Calculated properties

Formula; Case; Theory; Remark; log10(k/s⁻¹) from the adsorbed state at 100 °C; log10(k/s⁻¹) from the adsorbed state at 200 °C; log10(k/s⁻¹) from the adsorbed state at 300 °C; log10(k/s⁻¹) from the adsorbed state at 400 °C
α-cristobalite SiO2(101) with 4.9 single silanols per nm²; reaction O-H* + SiCl4 + NH3 → O-SiCl3* + NH3·HCl (first ligand exchange), 1.63 nm² cell; transition-state theory on rev-vdW-DF2//r2SCAN+rVV10; r2SCAN+rVV10 missed its lab check on barriers; 6.4; 7.4; 8.0; 8.4